With MACE-MPA-0 (machine-learned potential), we obtain for MgScPtSi (10$\bar{1}$0) (P6$_{3}$mc, #186) (thickness t = 11.2 Å) a surface energy σ of 1.2 J m⁻².
Calculations on the (010) surface of Ta3CN2 (Amm2) (4.6 Å film) with DFT-PBEsol yield a mean distance to the closest neighbouring atom of 2.016 Å, a slab thickness d between the centres of the outermost atoms of 3.497 Å and a smallest interatomic separation of 1.991 Å.
With MACE-MPA-0 (machine-learned potential), we obtain for a neutral germanium vacancy in stannite ZnCu2GeS4 (32-atom cell, from the pure elements) an E$_{f}$ of 2.9 eV.
Calculations on the (111) face of cesium iridium chloride Cs2IrCl6 (Fm-3m) (17.5 Å film) with DFT-PBE yield a net spin moment of 0.1 μB/atom.
With rigid-ion Morse (force field), we obtain for Ni2TiSnO6 (R3) a shear modulus (VRH average) of 77.53 GPa, an isotropic Young's modulus in the Voigt–Reuss–Hill (VRH) scheme of 201.2 GPa, a second-order elastic constant C$_{11}$ of 317.5 GPa, a second-order elastic constant C$_{12}$ of 127.7 GPa, a second-order elastic constant C$_{13}$ of 88.20 GPa and a second-order elastic constant C$_{33}$ of 259.9 GPa.
Calculations on Li$_{9}$Al$_{4}$ (P$\bar{1}$, #2) with rSCAN yield an electronic DOS in a window of about ±0.4 eV centered on the Fermi energy of 0.234 states/eV per atom.
Calculations on a neutral Si-site vacancy (site 10 of 13) in ordered Ge$_{0.1875}$Si$_{0.8125}$ (Pm, #6) (simulation box of 32 atoms) with DFT (LDA) yield a cell spin magnetic moment of 0.002 μB and a highest spin moment of any atom of 0.000 μB.
Calculations on Ca$_{2}$OsH$_{6}$ (111) (Fm$\bar{3}$m, #225) (thickness t = 4.1 Å) with DFT-PBEsol yield a calculated band gap of 2.7 eV.